DFT results

compound & symmetry & theory & result \\
\hline
TaCu2Au3 & P4/mmm, No. 123 & r²SCAN & nearest-neighbour Cu–Au distance 2.67 angstrom; nearest-neighbour Ta–Au distance 2.87 angstrom \\
Ni12GaSn3 & P4/mmm & r²SCAN & plasma frequency 1.88 eV; v_F,rms 1.78 ×10⁵ m/s; resistivity–mean free path product (ρλ) 29.9 ×10⁻¹⁶ Ω m²; min. plasma freq. 1.51 eV; max. plasma freq. 2.03 eV; product of bulk resistivity and mean free path (ρ_0λ) along the optimal axis 25.0 ×10⁻¹⁶ Ω m² \\
Ti3Ni4Sb4 & I-42m, No. 121 & r²SCAN & shear modulus of elasticity 68.8 GPa; Young's modulus E 175 GPa; Poisson ratio 0.27; mass per unit volume 7.16 g/cm³; bulk modulus of elasticity 125 GPa; Ranganathan–Ostoja-Starzewski anisotropy index 0.01 \\
Tl2CeBiSe4 & P2/m & r²SCAN+rVV10 & energy above the convex hull 4 meV per atom; crystal binding energy relative to isolated atoms 3.84 eV atom⁻¹; mass per unit volume 7.36 g/cm³ \\
IrBr3Cl & Cc & r²SCAN+rVV10 & volume per atom 26.0 Å3/atom \\
Ra2AgIO6 & Fm-3m, No. 225 & r²SCAN & E_form -1.60 eV atom⁻¹ \\
C10H10N6O & C2/c, No. 15 & r²SCAN & r²SCAN bandgap excluding SOC 3.59 eV \\
Cu3GaV4O14 & P1 & r²SCAN+U & C45 -7.9 GPa; C46 0.6 GPa; C56 1.8 GPa \\
PuTa4O11 & P6322, No. 182 & r²SCAN+U & E_form -3.27 eV atom⁻¹ \\
Tl2MgGeSe4 & I-42m, No. 121 & HSE & theoretical E_g 1.03 eV \\
Tl3USe4 & P2/c & r²SCAN+rVV10 & E_form -0.86 eV atom⁻¹ \\
C24H20N2O12 & P-1, No. 2 & r²SCAN+rVV10 & E_form -0.48 eV atom⁻¹ \\
C12H10N4 & P21/c & r²SCAN+SOC & spin splitting of the valence band 0.00 meV; VB spin-splitting coefficient α 0.00 eV Å; spin splitting of the conduction band 0.00 meV; conduction-band spin-splitting coefficient α 0.00 eV Å \\
LaIr3Si2 & Imma & r²SCAN & colour parameter L* 76; a* -3; b* coordinate in CIELAB colour space 1; chroma in the CIE L*a*b* colour space 4 \\
Rb3NpSe4 & P2/c, No. 13 & r²SCAN+rVV10 shifted to the HSE06 gap & theoretical offset of the absorption onset above the band gap 0.08 eV; energy at which direct absorption first reaches 10 per micrometre 1.13 eV; α at 589 nm (direct transitions only) 12 per μm; theoretical maximum power conversion efficiency of a 0.5 μm thick solar cell from direct absorption 28.6 % \\
C12H17BrO2 & P-1, No. 2 & r²SCAN+rVV10 & average Bader charge of C 0.16 e; average Bader charge of H 0.03 e; average Bader charge of O -1.20 e; average Bader charge of Br -0.15 e \\